Simulation summary

Q: What does PBEsol give for tin at the arsenic position ($\mathrm{Sn_{As}}$) (5-fold site) in Ba$_2$Ag$_4$SbAs$_3$ (space group C222) (1 in 9)?
A: The substitution energy is 0.58 eV.

Q: What does r²SCAN give for phosphorus at the oxygen position ($\mathrm{P_{O}}$) (4-fold site) in calcium orthostannate (space group Pbam) (1 in 16)?
A: The net spin moment of the cell is 1 μB and the largest spin moment on one atom is 0.522 μB.

Task: estimate the SevenNet-0 (machine-learned potential) result for niobium at the hafnium position ($\mathrm{Nb_{Hf}}$) in HfWSi (hafnium tungsten silicide) (space group Pnma) (1 in 8).
Answer: substitution energy 0.42 eV

Q: What does r²SCAN give for In$_2$GaAl$_3$Sb$_6$ (indium gallium aluminum antimonide) (space group Pm)?
A: The calculated widest gap near the Fermi level is 0.736 eV and the calculated gap between filled and empty levels is 0.736 eV.

Q: What does r²SCAN give for Ti$_5$WGe$_2$Si$_2$ (space group Cmmm)?
A: The density of states within about 0.2 eV of the Fermi level is 0.725 states/eV per atom.

Q: What does r²SCAN give for SnGe3 (space group P-1)?
A: The density of states within about 0.4 eV of the Fermi level is 0.057 states/eV per atom.

Task: estimate the r²SCAN result for the (010) surface plane of titanium orthosilicate (space group P2$_1$/c) (8.8 Å film).
Answer: ionization potential 8.06 eV

Q: What does r²SCAN give for the (11$\bar{2}$0) surface plane of Y$_5$N (yttrium nitride) (space group R$\bar{3}$m) (6.9 Å film)?
A: The density of states within about 0.2 eV of the Fermi level is 1.397 states/eV per atom.

Q: What does r²SCAN give for a (110) film of intermetallic Ba$_2$Pt$_3$ (about 7 Å thick, with Ni for the outermost Pt)?
A: The density of states within about 0.2 eV of the Fermi level is 0.545 states/eV per atom.

Q: What does r²SCAN give for Pb$_3$Sn$_2$Se$_4$Te (space group R3m)?
A: The mean electron mass is 0.17 electron masses.

Task: estimate the HSE06 result for the (100) surface plane of K$_3$F$_2$Br (space group Immm) (6.4 Å film).
Answer: mean distance to the nearest neighbour 2.662 Å, distance between the film's outermost nuclei 4.675 Å and shortest distance between two atoms 2.490 Å

Task: estimate the MGGAC result for PoHgSe2 (space group C2/m) (remark: doubtful).
Answer: mean electron mass 0.41 electron masses

Task: estimate the SevenNet-l3i5+D3(BJ) (machine-learned potential) result for GaBNP (space group C2/m).
Answer: volume 12.6 Å³ per atom

Q: What does PBEsol give for gold at the mercury position ($\mathrm{Au_{Hg}}$) (site 1 of 2) in Hg$_3$ZrS$_2$Cl$_6$ (space group P2$_1$/c) (1 in 6) (remark: doubtful)?
A: The net spin moment of the cell is 0.333 μB and the largest spin moment on one atom is 0.120 μB.

Task: estimate the optB88-vdW result for Li substituting for Ag in Mg2Sc3Ag (space group P4/mmm) (11.1% Li).
Answer: density of states within about 0.4 eV of the Fermi level 1.111 states/eV per atom

Task: estimate the r²SCAN result for selenium at the oxygen position ($\mathrm{Se_{O}}$) (next to 6 Ba) in Ba$_3$NiO$_4$ (barium nickel oxide) (space group R$\bar{3}$c) (1 in 16).
Answer: net spin moment of the cell 8 μB and largest spin moment on one atom 1.440 μB